α-cristobalite SiO$_{2}$(101) surface with 4.9 single silanol groups/nm², reaction O-GaEt2* + H2 → O-GaHEt* + C2H6 (co-reactant's ligand exchange; following O-H* + GaEt3 → O-GaEt2* + C2H6; the grafted Ga is bonded to one O and one OH of the surface), 1.63 nm² supercell / RPBE//r²SCAN+rVV10 (remark: r2SCAN+rVV10 missed its lab check on barriers) / E$_{a}$ (from the adsorbed state): 1.61 eV / ΔE‡ relative to separated reactants: 1.65 eV / backward activation energy from the adsorbed product complex: 2.22 eV / overall ΔE‡ including the desorption step (greatest rise from any state to any that follows it): 1.65 eV